Calculated properties

Calculations on an O atom (bonded to 3 In and 1 Ga at 2.04 to 2.22 Å) in amorphous In-Ga-Zn oxide (In:Ga:Zn = 3:1:2) (defect-free, quenched sample 3) with LAK on r2SCAN geometries (remark: such values missed their lab check; a learned potential made the glass) yield a quadrupole coupling C_Q of ¹⁷O of -2.24 MHz. Calculations on bond scission in adsorbed TiI4 yielding TiI3* + I* on the Si/Ti-terminated (131) plane of the C54 polymorph of TiSi2 (Miller indices for a < b < c) with harmonic transition-state theory on rev-vdW-DF2 (remark: this method missed its lab check on barriers; the saddle has no imaginary mode on a rigid slab; it probably has a faster way to split) yield a log10 of the forward rate constant in s⁻¹ (200 °C) of 12.2, a log10 of the forward rate constant in s⁻¹ (300 °C) of 12.2, a log10 of the forward rate constant in s⁻¹ (400 °C) of 12.3, a log10 of the backward rate constant in s⁻¹ (300 °C, per site at unit coverages) of 6.9 and a log10 of the reaction probability per collision from the gas (300 °C) of 0.0.